DFT results

With r2SCAN meta-GGA, we obtain for MnCrCl4 [Fdd2] a magnetic moment of 0.2 μ_B/atom. With r2SCAN meta-GGA, we obtain for RbPdAuCl4 [P21/m] a volume per atom of 30 Å^3/atom. With r²SCAN+U+rVV10, we obtain for CoY5CaI10 [P1, #1] a crystallographic density Dx of 4.85 g/cc. With r2SCAN meta-GGA, we obtain for BeLi2Ge [F-43m, #216] a formation energy of -0.2 eV/atom. Calculations on Pm4S3 [R-3m, #166] with r²SCAN+rVV10 (remark: 4f moments left out; the magnetic order is undecided) yield a magnetic moment of 0.2 μ_B/atom. With r²SCAN+U, we obtain for MnNaO2 [Pmmn, #59] a theoretical VBM–CBM gap of 2.0 eV. With r²SCAN+D4, we obtain for Al3Bi5Br12 [R32, #155] a formation energy of -0.9 eV/atom. Calculations on PtCo3 [I4/mmm, #139] with r2SCAN meta-GGA yield a formation energy of -0.1 eV/atom. Calculations on Tl4RbCl5 [P2_1, #4] (spin polarisation off) with r²SCAN+rVV10 yield a volume per atom of 31 Å^3/atom. With r²SCAN+rVV10, we obtain for V3Ba2Rb2F12 [P-3, #147] a magnetic moment of 0.0 μ_B/atom. With r2SCAN meta-GGA, we obtain for SrCuSe2O6 [C2/c, #15] a crystallographic density Dx of 4.39 g/cc, a decomposition energy (negative if stable) of -10 meV/atom and an E_coh of 4.22 eV/atom. With r²SCAN+U, we obtain for CoFeReO6 [P42nm] a maximum local moment m_max of 3.94 μB, a μ_0M_s of 0.00 T and an energy advantage of parallel spin alignment over the best alternative arrangement of -34.9 meV per magnetic atom. With r2SCAN meta-GGA, we obtain for FeTiP [Pnma, #62] (spin polarisation off) a crystallographic density Dx of 6.18 g/cc, an E_coh of 5.21 eV/atom and a Fermi-level density of states of 0.804 per eV per atom. With DFT (PBEsol), we obtain for ZrCl [P-3m1] a logarithmic average phonon frequency ω_log of 13.9 meV, a λL (clean limit) of 118 nm, a clean-limit coherence length of 17 nm, a relative spread of the superconducting gap Δk across the Fermi surface of 29 % and a product λ⟨ω²⟩ of EPC constant and mean square phonon frequency of 264 meV². Calculations on ThNa2F6 [P-3, #147] with r2SCAN meta-GGA yield a K0 of 50 GPa. Calculations on In3Sc5 [R-3m, #166] with r2SCAN meta-GGA yield a formation energy of -0.4 eV/atom.